Calculated properties

Cu1 P4 Pd3 Sr2 [P-4m2, tetragonal] by revTPSS => density of states within about 0.2 eV of the Fermi level 0.355 states/eV per atom